Calculated properties

(10-11) Eu3As2S8 surface (R-3c), top layer Eu, then S, from the bulk band edges
functional: r²SCAN+rVV10
VBM depth below vacuum: 4.01 eV

(101) SrGaH5 surface (Pnma), top layer half a plane of H, then 2 H, GaH, half a plane of H and Ga
functional: DFT-r2SCAN
vertical relaxation of surface hydrogen (negative towards the centre of the slab): -0.54 Å